Computed values

According to DFT (r2SCAN), IrIn₄ (P4/mmm) has a calculated band gap of 0.00 eV. According to DD-RSH-CAM with spin-orbit coupling, InGaSe₂ (R3m) has a calculated band gap of 1.58 eV. At the r²SCAN+U level, Li4Co5O10 (C2/m) shows a calculated band gap of 0.97 eV. At the hybrid DFT (HSE06) level, CrWO₄ (C2/m) shows a calculated band gap of 1.84 eV. According to DD-r²SCANH with spin-orbit coupling, KNa2Be3Sb3 (P-62m) has a calculated band gap of 1.06 eV. According to r²SCAN+rVV10, EuCl₂ (Pnma) has a calculated band gap of 1.21 eV. According to DD-RSH-CAM with spin-orbit coupling, Ga4SeS5 (Pmm2) has a calculated band gap of 2.27 eV. At the hybrid DFT (HSE06) level, Ca₂CuZn₂Sb₃ (P3̄m1) shows a calculated band gap of 0.14 eV. According to r²SCAN+rVV10, elpasolite Cs₂LiLaBr₆ (Fm3̄m) has a calculated band gap of 4.45 eV. At the hybrid DFT (HSE06) level, K₂AgAuS₂ (Pmma) shows a calculated band gap of 3.05 eV. According to HSEsol, K₂PtS₂ (Immm) has a calculated band gap of 2.36 eV. According to DFT (r2SCAN), W₂FeB₆ (R3̄m) has a calculated band gap of 0.00 eV.